Simulation summary

r²SCAN+D4 predicts that the (0001) face of telluronevskite (Bi3Se2Te) in No. 164 has a surface energy γ of 0.12 J m-2.
DFT-r2SCAN predicts that Lu3Pt5 (10-10) in No. 189 has a surface energy γ of 1.66 J m-2.
DFT-r2SCAN gives the (001) surface of Tl2SeS in Fmmm (remark: may be polar) a surface energy γ of 0.48 J m-2.
DFT-r2SCAN gives orthorhombic silver gallium disulfide (210) (remark: perhaps lowered by a distortion) a surface energy γ of 0.48 J m-2.
DFT-r2SCAN gives the (110) surface of NiIr2 in Immm (no spin) a surface energy γ of 2.32 J m-2.
DFT-r2SCAN gives the (001) surface of La3PtSn in Pnma a surface energy γ of 0.84 J m-2.
r²SCAN+rVV10 predicts that Cu16Hg7RuS8Si8Te24 (111) in No. 8 has a surface energy γ of 0.48 J m-2.
DFT-r2SCAN predicts that PtTa (100) in No. 123 has a surface energy γ of 2.85 J m-2.
DFT-r2SCAN gives Au3CaSc2 (001) in No. 123 a surface energy γ of 1.07 J m-2.
DFT-r2SCAN predicts that Cu3Se2Tl (001) in No. 12 has a surface energy γ of 0.16 J m-2.
DFT-r2SCAN gives monoclinic Cu2S3Si (13-3) in No. 9 (remark: may be polar) a surface energy γ of 0.50 J m-2.
DFT-r2SCAN predicts that Ni2Te2Y5 (010) in No. 63 (no spin) has a surface energy γ of 0.81 J m-2.
DFT-r2SCAN predicts that Nb2ScSi2 (201) in No. 127 has a surface energy γ of 2.24 J m-2.
DFT-r2SCAN gives LiPt3Sc4 (114) in No. 139 a surface energy γ of 1.36 J m-2.
DFT-r2SCAN gives HfN4Ti2 (001) in No. 63 a surface energy γ of 1.64 J m-2.
DFT-r2SCAN predicts that Cu2In2S3Se (11-1) in No. 5 has a surface energy γ of 0.49 J m-2.
DFT-r2SCAN gives the (1-10) surface of Fe19Si12O48 in P-1 a surface energy γ of 0.85 J m-2.
DFT-r2SCAN gives Ag5O4Si (110) in No. 58 a surface energy γ of 0.58 J m-2.
r²SCAN+rVV10 predicts that the (001) surface of Y2Ge2O7 in P21/m has a surface energy γ of 1.15 J m-2.
DFT-r2SCAN predicts that spinel magnesium gallium oxide (100) in No. 227 (remark: may be polar) has a surface energy γ of 2.09 J m-2.
DFT-r2SCAN predicts that C5Ni2U4 (001) in No. 47 has a surface energy γ of 1.45 J m-2.
DFT-r2SCAN predicts that simple cubic barium bismuth oxide (110) has a surface energy γ of 0.51 J m-2.
r²SCAN+rVV10 predicts that tetragonal Cl5CsPb2 (103) in No. 140 has a surface energy γ of 0.29 J m-2.
DFT-r2SCAN gives the (112) surface of SrPdAl6 in P4/mmm a surface energy γ of 1.20 J m-2.
DFT-r2SCAN predicts that Heusler AlCu2Hf (331) in No. 225 has a surface energy γ of 2.01 J m-2.
r²SCAN+rVV10 gives BiSbSiZn (10-17) in No. 160 a surface energy γ of 0.49 J m-2.
DFT-r2SCAN predicts that O15Si2Zr6 (021) in No. 8 has a surface energy γ of 1.26 J m-2.
DFT-r2SCAN predicts that magnesium sulphite (11-20) in No. 148 has a surface energy γ of 0.38 J m-2.
DFT-r2SCAN gives Ba24CrO40Si7 (100) in No. 119 (remark: may be polar) a surface energy γ of 1.02 J m-2.
DFT-r2SCAN gives Ba11O16ScSr4 (301) in No. 139 a surface energy γ of 0.49 J m-2.
DFT-r2SCAN predicts that Ga2La2Pd3 (111) in No. 63 has a surface energy γ of 1.14 J m-2.
DFT-r2SCAN gives scandium metaphosphate (100) in No. 2 a surface energy γ of 0.75 J m-2.